Compound & System & Functional & Remark & ²⁹Si principal hyperfine coupling constant (smallest in magnitude) [MHz] & ²⁹Si hyperfine parameter A$_{2}$ (principal values ordered by magnitude) [MHz] & ²⁹Si HF tensor principal value A$_{ii}$ (largest in magnitude) [MHz] \\
\hline
elemental silicon (Si) & cobalt on a lattice site (Co$_\text{Si}$), charge -1, spin 1, about Cs symmetry, nucleus: Si with 4 Si at 2.34 to 2.36 Å, 3.9 Å from the atom with the most spin & hybrid DFT (HSE06) & the isotropic part lacks core polarization & -8.36 & -8.70 & -12.3 \\